Within DFT (r2SCAN), tetragonal Ba1 Ga1 Ge1 Pt2 (P4/nmm) is found to have a colour CIELAB (L*) of 79, a colour CIELAB (a*) of -7, a colour CIELAB (b*) of 11 and a colour CIELAB (C*) of 13.

Within r²SCAN + spin-orbit coupling, monoclinic Br1 C1 La1 N2 (P2₁/m) is found to have a r2SCAN gap with the coupling of 3.61 eV.